La2YScO6 (P21/c), at 300 K; r2SCAN; median mean free path Λ of thermal energy carriers: 37 nm; v_median of heat-carrying phonons: 3.0 km s⁻¹; median τ of heat-carrying phonons: 10 ps
AsGaSiTe (#156); r²SCAN+rVV10 and r²SCAN (remark: signs depend on the cell's orientation); piezoelectric tensor component e15: 0.07 C/m2; piezoelectric tensor component e22: -0.08 C/m2; piezoelectric tensor component e31: 0.09 C/m2; piezoelectric tensor component e33: 0.05 C/m2